Calculated properties

gas-phase reaction ReCp(CO)2(NH3) → ReCp(CO)(NH3) + CO by PBE0-D3(BJ) -> Re-C bond length to the leaving ligand in the reactant 1.884 Å, Wiberg-Mayer bond order to the leaving group (total) 1.31, relaxed force constant of the breaking bond 417 N/m, net Bader charge on the leaving group in the reactant -0.44 e, unrelaxed electronic dissociation energy 361 kJ mol⁻¹